When the reaction SiH2Cl2(g) + SiHCl3(g) → SiH2ClSiCl3(g) + HCl(g) is calculated with transition-state theory with Eckart tunneling on PW6B95-D3(BJ)//ωB97X-D3(BJ) (remark: not checked against measurements), the log10 of the high-pressure-limit rate constant (cm³ molecule⁻¹ s⁻¹) at 100 °C is -48.8, the log10 of the high-pressure-limit rate constant (cm³ molecule⁻¹ s⁻¹) at 200 °C is -41.5, the log10 of the high-pressure-limit rate constant (cm³ molecule⁻¹ s⁻¹) at 300 °C is -36.8 and the log10 of the high-pressure-limit rate constant (cm³ molecule⁻¹ s⁻¹) at 400 °C is -33.4.